Simulation summary

amorphous In-Ga mixed oxide with a molar In-to-Ga ratio of 2:1, O atom (bonded to 3 In and 1 Ga; 2.95 Å from the defect) at an O vacancy holding one H (charge +1; as H on metal; the missing O was bonded to 1 In and 2 Ga; nearest metals Ga at 1.9 Å, Ga at 2.5 Å, In at 2.6 Å, In at 2.9 Å and Ga at 3.6 Å) by LAK on r²SCAN geometries (remark: such values missed their lab check; a learned potential made the glass) -> ¹⁷O quadrupole coupling C_Q (eQV_zz/h) 3.61 MHz
clean (001)-oriented monoclinic HfO2 surface, surface Hf atom (bonded to 5 O and H, and to Si of the adsorbate; 0.9 Å below the adsorbate-free surface's top heavy atom) beside intact adsorbed SiHMe3, surface coverage 0.95 nm⁻² by PBEsol ΔSCF on r²SCAN+rVV10 geometries (remark: its lab check passed, but had no case like this; the surface is metastable, as it has a lower form; at best metastable, as a reacted form is lower; less sure for a transition metal in a compound) -> Hf 4f7/2 core-level shift with respect to the substrate line 0.00 eV
Si (#194), hexagonal-diamond structure, in tension along [10-10], other stresses relaxed by r²SCAN -> Cauchy stress at 1% tensile strain 1.81 GPa, Cauchy stress at 2.5% tensile strain 4.46 GPa, Cauchy stress at 5% tensile strain 8.62 GPa, Cauchy stress at 7.5% tensile strain 12.4 GPa, Cauchy stress at 10% tensile strain 15.6 GPa, Cauchy stress at 12.5% tensile strain 18.2 GPa
gold interstitial in amorphous WSi2, inserted into the largest voids, then relaxed, average over sites by r²SCAN (remark: not checked against measurements; a learned potential made the glass) -> solution energy relative to bulk Au 0.53 eV
ZnO:Bi (P6_3mc, N_Bi = 5.9×10²⁰ cm⁻³, substitutional on 1.39% of the Zn sublattice), without spin-orbit coupling, periodic arrangement of neutral dopant atoms, undoped bulk r2SCAN cell dimensions by LAK on r²SCAN geometries (remark: not checked against measurements; one dopant per cell can't show mixed charge states) -> number of conduction-band electrons per donor 1
Sn-doped t-ZrO2 (P42/nmc, 6.25% Sn on cation sites), polar-phase (111) in-plane lattice, ε_∥ = 0%, this phase in its lowest-energy epitaxial orientation, single quasirandom Zr30Sn2O64 supercell by HSE06 on r²SCAN+rVV10 geometries (remark: not checked against measurements) -> E_HOMO − E_HOMO(polar Pca2_1 film), anion-aligned -0.18 eV, CBM relative to the polar Pca21 film's CBM, anion-aligned 0.24 eV
layered hexagonal (held flat) GaN with Be on 4.17% of the cation sites and Sn on 4.17% of the cation sites, stress-free, one quasi-random Ga44Be2Sn2N48 cell by r²SCAN+rVV10 -> effective number of nearest neighbors of Ga 3.4, average bond distance of Ga to its bonded neighbors 1.929 Å, effective number of nearest neighbors of Be 3.0, average bond distance of Be to its bonded neighbors 1.739 Å, effective number of nearest neighbors of Sn 4.3, average bond distance of Sn to its bonded neighbors 2.062 Å
Mn solute at the CSL-matched Cu(111)‖Mo(110) interface, 1 solute per 1.11 nm², 10:8 surface unit cell match, twist angle 5.3°, Mo strain 0.3% and -1.7% by r²SCAN (remark: not checked against measurements; an idealized interface, with no sites tried inside the Mo) -> ΔE_seg for the most stable segregation site, bulk Cu substitutional reference (negative = attractive) -0.14 eV
polar orthorhombic ZrO2 (space group 29) with cation-site Be at 3.12% and compensating O vacancies on 1.56% of the O sublattice, polar-phase (111) in-plane lattice, ε_∥ = 0%, this phase in its lowest-energy epitaxial orientation, single quasirandom Zr31BeO63 supercell by LDA (remark: not checked against measurements) -> shortest lattice parameter of the pseudocubic cell 5.016 Å, pseudocubic lattice parameter b_pc, with a_pc ≤ b_pc ≤ c_pc 5.030 Å, long-axis lattice parameter of the pseudocubic cell 5.213 Å
reaction CH3OH* → CH3* + OH* on Ru(0001) precovered with 1.3 hfac per nm², 1.59 nm² cell, hfac: hexafluoroacetylacetonate by RPBE//rev-vdW-DF2 (remark: not checked against measurements) -> energy of reaction with all species adsorbed separately -0.50 eV
loss of one F atom from adsorbed SiFCH3 to the Co/Si-terminated CoSi2(110) surface, leaving SiCH3* and F* by optB88-vdW//rev-vdW-DF2 (remark: the same calculation in rev-vdW-DF2 missed its lab check) -> intrinsic activation energy of the surface step, from the adsorbed reactant 0.65 eV
amorphous In-Zn mixed oxide with a molar In-to-Zn ratio of 1:5, Zn atom (neighbours O at 1.90, 1.90 and 1.91 Å; nearest metal Zn at 2.74 Å; 2.08 Å from the defect) at an O vacancy (charge +2; the missing O was bonded to 4 Zn; nearest metals Zn at 2.0 Å, Zn at 2.1 Å, Zn at 2.3 Å, Zn at 2.5 Å and Zn at 3.3 Å) by r²SCAN ΔSCF (remark: not checked against measurements; a learned potential made the glass; includes a lasting rearrangement of the glass; without the cell's charged background, about 0.2 eV higher per unit of positive charge) -> Zn 2p core-level binding energy shift relative to the Zn average in the defect-free film 0.94 eV
the gas-phase protolysis Ir(EtCp)(CO)2 + N2H4 → Ir(NH2NH)(CO)2 + EtCpH, EtCpH: 1-ethylcyclopentadiene by ωB97M-V//ωB97X-D3(BJ) (remark: this method missed its lab check on transition metals' reaction enthalpies) -> ΔH_r(T = 298 K) 97.1 kJ mol⁻¹, reaction Gibbs free energy (T = 100 °C, p = 1 bar) 90.4 kJ mol⁻¹, reaction Gibbs free energy (T = 200 °C, p = 1 bar) 88.1 kJ mol⁻¹, reaction Gibbs free energy (T = 300 °C, p = 1 bar) 85.8 kJ mol⁻¹, reaction Gibbs free energy (T = 400 °C, p = 1 bar) 83.3 kJ mol⁻¹
gaseous NiHBr, name: bromohydridonickel by binary-encounter-Bethe (BEB) theory on G0W0 levels//ωB97X-D3(BJ) (remark: not checked against measurements) -> total cross section for ionization by electron impact at 12 eV 0.462 Å², total cross section for ionization by electron impact at 15 eV 1.71 Å², total cross section for ionization by electron impact at 20 eV 3.56 Å², total cross section for ionization by electron impact at 30 eV 5.86 Å², total cross section for ionization by electron impact at 50 eV 7.61 Å², total cross section for ionization by electron impact at 70 eV 7.95 Å²
GaP (#216), shear plane (111), shear direction [1-10], remaining stresses zero by HSE06 on r²SCAN geometries (remark: the same calculation in r2SCAN missed its lab check; a rough estimate, from a coarse k-mesh) -> estimated ideal shear strength (ISS) at the peak strain from r2SCAN 10.3 GPa
Si3N4 on Si(001), Si atom (bonded to 4 Si at 2.36 to 2.51 Å; 4.2 Å from the defect's centre; 8.1 Å into the Si from the other interface) at interstitial H (charge -1; 8.1 Å into the Si from the interface) in a stack by HSE06 (remark: one small model of the interface) -> net charge on Si from ground-state IAO population analysis -0.12 e